Calculated properties

With AM05, we obtain for NbTe4 (#124) ([001] axis strained uniaxially by +0.75%) a calculated band gap of 0.00 eV. Measurements on unstrained NbTe4 (P4/mcc) find a band gap of 0 eV (metallic, no gap). With r²SCAN+D3(BJ), we obtain for C7H10NO5P (#2) (remark: doubtful) a direction-averaged hole mass mh (harmonic mean) of 2.716 m0. With B1WC, we obtain for B4SbAs3 (#215) a calculated Eg^dir of 1.854 eV. With PBEsol, we obtain for NpIr2 (#166) a ρ_calc of 20.03 g/cc, a mean NN distance of 2.775 Å, an a-axis length of 5.254 Å, a c-axis lattice parameter of 12.93 Å and a mean distance d_avg of the 6 nearest atoms from the Ir site of 2.631 Å.